DFT results

1. reaction Ru(dmbd)(CO)3* + O* → Ru(CO)3* + CH3C(CH2)C(CH2)(CH3)O* on Ru(0001) precovered with 5.0 O per nm², 1.59 nm² cell, dmbd: 2,3-dimethylbutadiene: rev-vdW-DF2 (remark: this method missed its lab check on clean surfaces' barriers; only an estimate, as no saddle converged; the clean surface's cell may differ in width; the clean surface's value is doubtful) coverage-induced shift of the transition-state energy from its clean-surface value, both relative to the gas phase 2.52 eV